## cubic HgCd₇Te₈ (#216)
Boltzmann equation in r2SCAN+rVV10 results
κph anisotropy ratio (max/min, 300 K, r2SCAN-BTE): 1.00
κ_lat along the lowest-conductivity axis (T = 300 K, BTE, r²SCAN): 1.79 W m-1 K-1
mean relative phonon linewidth at room temperature (BTE, r2SCAN): 3.40 %
direction-averaged lattice contribution to the thermal conductivity at room temperature from Boltzmann transport theory at the r2SCAN level: 1.79 W m-1 K-1

## monoclinic Cu₂ZnSnTe₂Se₂ (#5)
Boltzmann equation in r2SCAN+rVV10 results
remark: without scattering by electrons
κph anisotropy ratio (max/min, 300 K, r2SCAN-BTE): 1.11
κ_lat along the lowest-conductivity axis (T = 300 K, BTE, r²SCAN): 6.50 W m-1 K-1
direction-averaged lattice contribution to the thermal conductivity at room temperature from Boltzmann transport theory at the r2SCAN level: 6.95 W m-1 K-1